4H-SiC in P63mc, Hf on Si's site, on the 2a site with 4 C neighbours at a mean 1.88 Å by HSE → Hf–C nearest-neighbour bond length for charge 0 2.09 Å, magnitude of the Hf displacement from its lattice site for defect charge 0 0.06 Å